Calculated properties

Crystal; Case; Method; Remark; Result
a-In-Ga-O (cation ratio In:Ga = 3:1); "O atom (bonded to 3 In; 1.49 Å from the defect) at interstitial H (charge +1; as a hydroxyl; nearest metals In at 2.4 Å, In at 2.4 Å, In at 2.8 Å, In at 2.9 Å and In at 2.9 Å)"; LAK on r2SCAN geometries; "such values missed their lab check; a learned potential made the glass"; C_Q(¹⁷O) 3.99 MHz
a-In-Zn-O (cation ratio In:Zn = 2:1); "O atom (bonded to 2 In and 2 Zn; 3.78 Å from the defect) at an O vacancy (charge +2; the missing O was bonded to 3 In and 1 Zn; nearest metals Zn at 2.1 Å, In at 2.4 Å, In at 2.5 Å, In at 3.0 Å and Zn at 3.7 Å)"; r2SCAN; "such values missed their lab check; a learned potential made the glass; includes a lasting rearrangement of the glass"; "C_Q(¹⁷O) -3.10 MHz; η_Q 0.18"
amorphous Ga-Zn oxide (Ga:Zn = 2:1); "O atom (bonded to 1 Ga and 2 Zn; 2.10 Å from the defect) at interstitial H (charge -1; as a hydroxyl; nearest metals Zn at 2.3 Å, Ga at 2.5 Å, Ga at 3.1 Å, Zn at 3.4 Å and Ga at 3.4 Å)"; HSE06 on r2SCAN geometries; "such values missed their lab check; a learned potential made the glass; metals trap two of the electrons; the sign means little, as η is near 1"; C_Q(¹⁷O) 4.21 MHz
amorphous In-Zn oxide (In:Zn = 1:2); "O atom (neighbours Zn at 1.95 Å (which has 4 O), Zn at 1.98 Å (4 O), In at 2.04 Å (5 O), Zn at 2.06 Å (4 O); 3.08 Å from the defect) at an O vacancy with one H 3.9 Å away (charge -1; as H on metal; the missing O was bonded to 1 In and 3 Zn; the metals nearest to the vacant site are In at 1.7 Å, Zn at 1.8 Å, In at 2.4 Å, In at 2.5 Å and Zn at 3.2 Å)"; r2SCAN; "such values missed their lab check; a learned potential made the glass; it may ionize in a larger cell; metals trap two of the electrons, and in HSE06 such forms are almost never as stable as charge +1; includes a lasting rearrangement of the glass; the sign means little, as η is near 1"; "C_Q(¹⁷O) 3.40 MHz; η_Q 0.95"